First-principles data

Within r2SCAN+rVV10, CsLi2SeBr in I4mm, #107 is found to have an electron mass (in the ab plane) of 0.45 m_e and an electron mass (along c) of 0.49 m_e. Within r2SCAN, NaCmTiO4 in P4/nmm, #129 is found to have an electron mass (in the ab plane) of 0.62 m_e. Within r2SCAN+rVV10, ZnCl2 in Pna21 is found to have an electron mass (along c) of 0.42 m_e, an electron mass (along b) of 0.45 m_e and an electron mass (along a) of 0.48 m_e. Within r2SCAN+rVV10, CsCaICl2 in P4/mmm is found to have an electron mass (in the ab plane) of 0.93 m_e and an electron mass (along c) of 0.50 m_e.